DFT results

Within HSE06, RhCoCuAl3 (#38) is found to have a density of states within about 0.2 eV of the Fermi level of 0.389 states/eV per atom.
the ScPdGa (11-20) surface (#187) (thickness t = 8.7 Å) was studied in r2SCAN+SOC, where its density of states within about 0.2 eV of the Fermi level equals 0.644 states/eV per atom.